Relaxed structures from a DFT study of interstitial Ti at the 90° Shockley partial in Si (Fd-3m)

They can include metastable forms and reference structures, such as a clean host or a free molecule. Learned potentials proposed many of the starting structures, and made any amorphous part.

The defect in the dipole's cell (Si576Ti, charge +1, net moment 1 μB), relaxed in r2SCAN:
577
Lattice="18.8433 -18.9121 -0.0004 21.0148 18.9121 -0.0003 0 0 15.3992" pbc="T T T"
Si 16.427 -13.027 0.037
Si 23.078 -12.994 0.043
Si 18.65 -12.227 0.033
Si 25.251 -12.159 0.038
Si 11.92 -9.858 0.024
Si 7.474 -6.653 0.046
Si 9.705 -5.789 0.043
Si 32.923 6.649 0.046
Si 26.247 9.063 0.002
Si 28.487 9.862 0.031
Si 15.178 12.149 0.037
Si 21.757 12.205 0.029
Si 17.344 12.995 0.022
Si 23.971 12.995 0.04
Si 21.005 -16.157 0.09
Si 16.557 -15.396 0.066
Si 9.698 -3.373 0.064
Si 31.78 -2.91 0.094
Si 5.072 -2.749 0.099
Si 37.969 -0.442 0.108
Si 35.326 2.761 0.117
Si 8.644 2.898 0.127
Si 30.618 3.436 0.097
Si 4.337 3.566 0.095
Si 30.675 5.838 0.061
Si 17.249 15.352 0.051
Si 23.878 15.353 0.077
Si 19.436 16.12 0.07
Si 35.702 0.307 0.156
Si 2.486 0.399 0.174
Si 4.744 -0.394 0.251
Si 31.188 -0.667 0.494
Si 9.094 0.62 0.526
Si 11.361 0.627 1.423
Si 28.978 -0.628 1.538
Si 15.74 -0.4 1.696
Si 26.408 -3.603 1.838
Si 13.149 -3.478 1.823
Si 19.89 -3.55 1.841
Si 28.62 -2.924 1.826
Si 15.448 -2.747 1.823
Si 22.122 -2.743 1.841
Si 22.349 -0.389 1.807
Si 18.002 0.388 1.766
Si 24.579 0.421 1.794
Si 18.277 2.737 1.823
Si 11.771 2.91 1.785
Si 20.511 3.545 1.84
Si 13.985 3.595 1.806
Si 14.047 5.934 1.846
Si 21.937 -9.853 1.92
Si 15.288 -9.846 1.924
Si 28.518 -9.795 1.872
Si 17.52 -9.063 1.916
Si 24.133 -9.046 1.913
Si 30.737 -6.788 1.872
Si 17.554 -6.7 1.878
Si 24.152 -6.703 1.879
Si 13.084 -5.86 1.877
Si 19.786 -5.909 1.875
Si 26.358 -5.938 1.862
Si 24.923 2.762 1.861
Si 27.209 3.525 1.889
Si 20.623 5.904 1.872
Si 27.306 5.894 1.91
Si 16.255 6.693 1.87
Si 22.854 6.699 1.885
Si 9.683 6.8 1.863
Si 16.281 9.036 1.908
Si 22.895 9.061 1.917
Si 11.903 9.808 1.872
Si 18.475 9.848 1.911
Si 25.125 9.849 1.931
Si 18.442 12.203 1.943
Si 17.686 -16.162 2.009
Si 19.884 -15.358 2.004
Si 13.072 -12.99 1.983
Si 19.774 -13.004 1.964
Si 15.309 -12.218 1.959
Si 21.974 -12.206 1.96
Si 10.808 -9.029 1.955
Si 10.826 -6.624 1.956
Si 32.917 -5.981 1.955
Si 6.32 -5.886 1.977
Si 32.864 -3.642 2.018
Si 6.252 -3.514 2.01
Si 34.998 -2.764 1.99
Si 8.471 -2.65 2.023
Si 31.925 2.709 2.013
Si 5.439 2.768 2.029
Si 34.157 3.556 2.016
Si 7.566 3.662 2.038
Si 7.505 5.994 1.969
Si 29.565 6.652 1.978
Si 29.597 9.05 1.965
Si 25.109 12.218 1.96
Si 20.641 12.993 1.957
Si 20.545 15.349 2.001
Si 22.739 16.146 2.007
Si 1.398 -0.41 2.077
Si 38.987 0.394 2.059
Si 34.596 -0.426 2.153
Si 5.817 0.423 2.194
Si 32.293 0.343 2.345
Si 8.093 -0.312 2.384
Si 12.374 -0.307 3.42
Si 28.007 0.318 3.515
Si 25.717 -0.4 3.65
Si 14.667 0.402 3.598
Si 12.027 -2.649 3.74
Si 19.057 -0.405 3.711
Si 21.3 0.408 3.735
Si 14.99 2.747 3.725
Si 10.769 3.758 3.736
Si 18.633 -9.847 3.847
Si 25.221 -9.826 3.843
Si 14.165 -9.054 3.847
Si 20.848 -9.054 3.841
Si 27.419 -9.052 3.8
Si 14.196 -6.672 3.808
Si 20.878 -6.696 3.805
Si 27.421 -6.732 3.789
Si 29.642 -6.058 3.788
Si 16.45 -5.908 3.799
Si 23.093 -5.893 3.801
Si 29.646 -3.753 3.765
Si 16.547 -3.545 3.757
Si 23.19 -3.537 3.769
Si 18.807 -2.758 3.763
Si 25.411 -2.746 3.755
Si 28.366 2.664 3.77
Si 21.584 2.758 3.771
Si 17.213 3.53 3.751
Si 23.839 3.558 3.788
Si 17.319 5.884 3.788
Si 23.953 5.918 3.814
Si 10.775 6.064 3.777
Si 12.994 6.739 3.777
Si 19.532 6.692 3.799
Si 26.202 6.696 3.836
Si 12.999 9.059 3.799
Si 19.57 9.051 3.83
Si 15.196 9.831 3.832
Si 21.784 9.845 3.844
Si 21.006 -16.155 3.936
Si 16.547 -15.352 3.922
Si 16.449 -12.992 3.89
Si 23.078 -12.994 3.891
Si 18.666 -12.207 3.885
Si 25.251 -12.159 3.887
Si 11.922 -9.842 3.884
Si 7.474 -6.649 3.9
Si 9.707 -5.788 3.894
Si 9.699 -3.373 3.913
Si 5.075 -2.748 3.944
Si 35.344 2.765 3.938
Si 30.699 3.385 3.933
Si 4.338 3.567 3.942
Si 30.705 5.806 3.898
Si 32.934 6.676 3.907
Si 26.246 9.071 3.859
Si 28.486 9.868 3.888
Si 15.168 12.167 3.875
Si 21.76 12.204 3.875
Si 17.342 12.996 3.872
Si 23.972 12.997 3.887
Si 17.247 15.35 3.915
Si 23.882 15.356 3.923
Si 19.423 16.153 3.925
Si 31.779 -2.891 3.958
Si 37.924 -0.404 3.99
Si 2.49 0.401 4
Si 35.656 0.413 4.046
Si 8.643 2.898 3.977
Si 4.746 -0.393 4.085
Si 31.308 -0.62 4.371
Si 9.094 0.62 4.376
Si 29.057 -0.614 5.348
Si 11.36 0.628 5.273
Si 15.735 -0.4 5.554
Si 22.408 -0.389 5.639
Si 17.994 0.39 5.63
Si 24.671 0.405 5.603
Si 11.77 2.91 5.636
Si 28.517 -9.797 5.723
Si 30.738 -6.787 5.723
Si 17.558 -6.695 5.73
Si 24.163 -6.694 5.729
Si 13.085 -5.858 5.729
Si 19.791 -5.904 5.727
Si 26.37 -5.925 5.711
Si 26.433 -3.586 5.682
Si 13.148 -3.477 5.676
Si 19.897 -3.545 5.692
Si 28.65 -2.901 5.668
Si 15.447 -2.746 5.677
Si 22.133 -2.738 5.691
Si 18.272 2.738 5.678
Si 24.96 2.752 5.695
Si 20.504 3.548 5.697
Si 27.26 3.492 5.707
Si 13.984 3.597 5.658
Si 14.045 5.937 5.7
Si 20.619 5.906 5.724
Si 27.327 5.871 5.745
Si 16.254 6.695 5.714
Si 22.849 6.703 5.74
Si 9.681 6.799 5.714
Si 16.282 9.037 5.747
Si 11.901 9.809 5.723
Si 17.698 -16.144 5.849
Si 13.086 -13.009 5.827
Si 19.786 -12.993 5.814
Si 15.316 -12.209 5.811
Si 21.983 -12.198 5.811
Si 15.292 -9.839 5.777
Si 21.945 -9.845 5.77
Si 17.525 -9.057 5.768
Si 10.809 -9.02 5.811
Si 24.141 -9.037 5.764
Si 10.826 -6.618 5.81
Si 32.919 -5.985 5.806
Si 6.317 -5.88 5.827
Si 34.999 -2.766 5.849
Si 7.502 5.993 5.819
Si 29.586 6.632 5.816
Si 29.605 9.039 5.809
Si 22.893 9.064 5.769
Si 18.477 9.845 5.756
Si 25.121 9.856 5.784
Si 18.449 12.198 5.786
Si 25.107 12.224 5.811
Si 20.646 12.994 5.801
Si 20.553 15.349 5.835
Si 22.745 16.149 5.85
Si 19.894 -15.348 5.852
Si 32.867 -3.652 5.87
Si 6.25 -3.51 5.86
Si 8.471 -2.649 5.874
Si 1.437 -0.403 5.913
Si 39.054 0.412 5.878
Si 31.959 2.655 5.873
Si 5.434 2.768 5.879
Si 34.174 3.533 5.853
Si 7.562 3.662 5.888
Si 34.631 -0.419 5.99
Si 5.809 0.422 6.039
Si 8.088 -0.311 6.232
Si 32.35 0.316 6.215
Si 12.368 -0.307 7.271
Si 28.07 0.321 7.358
Si 14.659 0.402 7.45
Si 25.771 -0.394 7.496
Si 27.429 -6.724 7.64
Si 29.648 -6.045 7.64
Si 29.663 -3.74 7.615
Si 16.552 -3.542 7.608
Si 23.209 -3.528 7.617
Si 18.815 -2.755 7.614
Si 25.433 -2.736 7.602
Si 12.024 -2.65 7.592
Si 19.087 -0.405 7.556
Si 21.347 0.404 7.573
Si 14.987 2.746 7.575
Si 28.395 2.667 7.618
Si 21.599 2.756 7.614
Si 17.208 3.535 7.603
Si 23.858 3.547 7.622
Si 10.768 3.76 7.586
Si 17.315 5.891 7.638
Si 10.773 6.066 7.628
Si 12.991 6.747 7.63
Si 16.462 -12.984 7.738
Si 23.08 -12.99 7.743
Si 18.675 -12.198 7.734
Si 25.253 -12.155 7.739
Si 11.928 -9.846 7.731
Si 18.641 -9.84 7.697
Si 25.225 -9.821 7.694
Si 14.168 -9.05 7.699
Si 20.855 -9.047 7.691
Si 27.422 -9.045 7.651
Si 14.198 -6.669 7.659
Si 20.888 -6.689 7.656
Si 7.473 -6.649 7.745
Si 16.453 -5.905 7.65
Si 23.103 -5.884 7.651
Si 9.705 -5.788 7.747
Si 30.717 5.802 7.747
Si 23.96 5.91 7.656
Si 19.529 6.694 7.65
Si 26.211 6.684 7.669
Si 32.947 6.669 7.749
Si 12.995 9.07 7.655
Si 19.569 9.051 7.679
Si 26.249 9.063 7.701
Si 15.202 9.818 7.676
Si 21.782 9.848 7.695
Si 28.487 9.866 7.728
Si 15.185 12.147 7.711
Si 21.758 12.206 7.724
Si 17.357 12.984 7.715
Si 23.971 13 7.739
Si 17.275 15.334 7.749
Si 21.004 -16.152 7.788
Si 16.566 -15.341 7.77
Si 9.697 -3.372 7.766
Si 31.802 -2.901 7.819
Si 5.074 -2.746 7.795
Si 38.026 -0.399 7.804
Si 35.807 0.421 7.797
Si 35.376 2.762 7.771
Si 8.641 2.899 7.827
Si 30.73 3.384 7.765
Si 4.337 3.569 7.795
Si 23.88 15.358 7.773
Si 19.446 16.15 7.761
Si 4.748 -0.39 7.939
Si 2.496 0.405 7.854
Si 31.384 -0.625 8.237
Si 9.086 0.621 8.227
Si 11.353 0.627 9.124
Si 29.136 -0.597 9.206
Si 15.739 -0.401 9.397
Si 26.451 -3.574 9.533
Si 13.147 -3.478 9.526
Si 19.907 -3.542 9.542
Si 28.667 -2.87 9.515
Si 15.447 -2.747 9.525
Si 22.147 -2.735 9.541
Si 22.44 -0.388 9.493
Si 18 0.39 9.466
Si 24.718 0.401 9.458
Si 18.277 2.739 9.523
Si 24.963 2.752 9.54
Si 11.768 2.909 9.485
Si 20.512 3.547 9.539
Si 27.254 3.497 9.537
Si 13.982 3.595 9.507
Si 14.046 5.933 9.547
Si 15.297 -9.838 9.627
Si 21.948 -9.842 9.622
Si 28.52 -9.788 9.575
Si 17.528 -9.055 9.618
Si 24.145 -9.031 9.615
Si 30.739 -6.757 9.585
Si 17.562 -6.693 9.58
Si 24.173 -6.687 9.58
Si 32.944 -6.018 9.643
Si 13.084 -5.86 9.58
Si 19.796 -5.901 9.576
Si 26.38 -5.912 9.562
Si 20.622 5.906 9.571
Si 27.324 5.875 9.588
Si 29.578 6.648 9.645
Si 16.252 6.697 9.568
Si 22.854 6.699 9.583
Si 9.683 6.806 9.566
Si 16.28 9.04 9.602
Si 22.894 9.061 9.615
Si 11.898 9.832 9.581
Si 18.478 9.84 9.608
Si 25.124 9.85 9.629
Si 18.452 12.19 9.637
Si 17.692 -16.149 9.704
Si 19.889 -15.349 9.708
Si 13.101 -13.012 9.672
Si 19.784 -12.994 9.667
Si 15.324 -12.207 9.66
Si 21.982 -12.196 9.663
Si 10.812 -9.031 9.659
Si 10.827 -6.624 9.66
Si 6.317 -5.884 9.675
Si 32.922 -3.7 9.692
Si 6.248 -3.512 9.71
Si 35.038 -2.774 9.672
Si 8.468 -2.648 9.725
Si 34.817 -0.404 9.713
Si 39.062 0.409 9.741
Si 31.994 2.665 9.708
Si 5.436 2.771 9.73
Si 34.201 3.533 9.694
Si 7.564 3.665 9.739
Si 7.505 5.998 9.67
Si 29.602 9.047 9.652
Si 25.107 12.22 9.659
Si 20.646 12.993 9.652
Si 20.553 15.347 9.685
Si 22.745 16.149 9.703
Si 1.442 -0.401 9.773
Si 5.806 0.424 9.896
Si 32.597 0.358 9.932
Si 8.085 -0.311 10.085
Si 12.37 -0.306 11.119
Si 28.159 0.332 11.239
Si 14.663 0.402 11.295
Si 12.024 -2.649 11.441
Si 19.078 -0.406 11.396
Si 25.824 -0.399 11.363
Si 21.333 0.405 11.405
Si 14.99 2.746 11.423
Si 17.212 3.534 11.45
Si 10.768 3.758 11.436
Si 18.634 -9.848 11.548
Si 25.235 -9.807 11.544
Si 14.164 -9.06 11.549
Si 20.851 -9.051 11.542
Si 27.433 -9.02 11.502
Si 14.196 -6.677 11.51
Si 20.887 -6.692 11.505
Si 27.452 -6.69 11.493
Si 29.665 -5.96 11.501
Si 16.449 -5.91 11.499
Si 23.104 -5.883 11.5
Si 29.69 -3.624 11.484
Si 16.55 -3.546 11.456
Si 23.217 -3.527 11.469
Si 18.811 -2.757 11.458
Si 25.448 -2.735 11.457
Si 28.374 2.688 11.456
Si 21.598 2.756 11.46
Si 30.68 3.429 11.546
Si 23.857 3.548 11.468
Si 17.318 5.89 11.488
Si 23.959 5.911 11.505
Si 10.774 6.063 11.476
Si 12.993 6.741 11.476
Si 19.532 6.694 11.499
Si 26.211 6.682 11.517
Si 12.999 9.061 11.497
Si 19.569 9.051 11.532
Si 15.2 9.823 11.535
Si 21.784 9.845 11.543
Si 21.009 -16.152 11.638
Si 16.54 -15.36 11.626
Si 16.447 -13.003 11.591
Si 23.085 -12.985 11.593
Si 18.664 -12.208 11.587
Si 25.258 -12.145 11.589
Si 11.929 -9.861 11.585
Si 7.472 -6.651 11.596
Si 9.704 -5.788 11.594
Si 9.696 -3.372 11.614
Si 31.889 -2.921 11.625
Si 5.073 -2.748 11.647
Si 35.353 2.706 11.62
Si 4.341 3.573 11.645
Si 30.701 5.83 11.573
Si 32.942 6.644 11.594
Si 26.248 9.062 11.551
Si 28.486 9.864 11.578
Si 15.179 12.154 11.58
Si 21.759 12.204 11.574
Si 17.356 12.978 11.565
Si 23.971 12.996 11.589
Si 17.27 15.323 11.595
Si 23.879 15.355 11.624
Si 19.441 16.142 11.614
Si 38.016 -0.411 11.664
Si 2.49 0.403 11.718
Si 35.789 0.371 11.669
Si 8.642 2.898 11.677
Si 4.745 -0.393 11.797
Si 32.405 -0.685 12.017
Si 9.088 0.619 12.077
Si 11.356 0.627 12.973
Si 15.739 -0.4 13.245
Si 34.402 -0.501 13.343
Si 22.407 -0.392 13.322
Si 28.909 -0.442 13.321
Si 18.001 0.39 13.312
Si 24.672 0.402 13.283
Si 11.77 2.909 13.334
Si 28.517 -9.797 13.421
Si 30.734 -6.782 13.416
Si 17.546 -6.714 13.428
Si 24.176 -6.678 13.43
Si 13.083 -5.859 13.428
Si 19.782 -5.915 13.423
Si 26.386 -5.893 13.415
Si 19.894 -3.553 13.387
Si 13.148 -3.478 13.373
Si 26.471 -3.545 13.396
Si 28.692 -2.805 13.417
Si 15.447 -2.746 13.373
Si 22.131 -2.742 13.383
Si 18.277 2.739 13.372
Si 24.953 2.75 13.39
Si 20.511 3.546 13.387
Si 27.246 3.496 13.399
Si 13.985 3.594 13.356
Si 14.047 5.933 13.396
Si 20.622 5.905 13.421
Si 27.319 5.874 13.441
Si 16.255 6.696 13.418
Si 22.854 6.699 13.433
Si 9.681 6.799 13.412
Si 11.897 9.812 13.417
Si 17.699 -16.16 13.541
Si 19.783 -12.997 13.515
Si 15.269 -12.278 13.509
Si 21.982 -12.196 13.512
Si 15.266 -9.885 13.478
Si 21.949 -9.841 13.47
Si 17.503 -9.086 13.467
Si 10.808 -9.028 13.503
Si 24.147 -9.026 13.464
Si 10.825 -6.622 13.506
Si 32.923 -6.019 13.521
Si 6.317 -5.885 13.526
Si 35.021 -2.779 13.512
Si 34.079 3.352 13.538
Si 34.04 5.791 13.533
Si 7.503 5.993 13.519
Si 29.576 6.64 13.502
Si 16.281 9.038 13.455
Si 29.6 9.042 13.504
Si 22.894 9.062 13.466
Si 18.477 9.845 13.461
Si 25.124 9.85 13.479
Si 18.446 12.199 13.494
Si 25.107 12.219 13.51
Si 20.646 12.988 13.505
Si 20.552 15.342 13.533
Si 19.893 -15.352 13.556
Si 32.899 -3.698 13.571
Si 6.248 -3.513 13.561
Si 8.468 -2.649 13.575
Si 1.431 -0.409 13.64
Si 39.042 0.399 13.596
Si 31.698 2.647 13.562
Si 5.436 2.768 13.58
Si 7.563 3.662 13.589
Si 22.744 16.144 13.556
Si 31.131 0.308 13.678
Si 5.807 0.421 13.749
Si 8.087 -0.311 13.937
Si 12.373 -0.307 14.968
Si 14.666 0.402 15.145
Si 19.075 -0.407 15.244
Si 27.812 0.371 15.201
Si 27.418 -9.051 15.349
Si 27.419 -6.732 15.338
Si 29.639 -6.064 15.337
Si 16.447 -5.911 15.347
Si 23.087 -5.898 15.349
Si 29.647 -3.761 15.329
Si 16.548 -3.547 15.303
Si 23.183 -3.544 15.317
Si 18.81 -2.759 15.307
Si 25.4 -2.752 15.31
Si 12.026 -2.649 15.29
Si 25.596 -0.398 15.264
Si 21.328 0.404 15.255
Ti 33.382 0.912 15.342
Si 14.991 2.746 15.272
Si 21.594 2.755 15.31
Si 17.213 3.533 15.3
Si 23.851 3.55 15.32
Si 10.77 3.759 15.285
Si 17.319 5.889 15.339
Si 10.775 6.064 15.325
Si 12.993 6.742 15.324
Si 19.532 6.694 15.35
Si 12.998 9.063 15.344
Si 18.622 -9.863 15.395
Si 25.221 -9.825 15.392
Si 14.159 -9.062 15.395
Si 20.84 -9.064 15.389
Si 14.194 -6.677 15.356
Si 20.872 -6.705 15.353
Si 28.293 2.695 15.368
Si 23.958 5.912 15.355
Si 26.209 6.685 15.371
Si 19.569 9.052 15.383
Si 15.201 9.819 15.389
Si 21.783 9.846 15.395
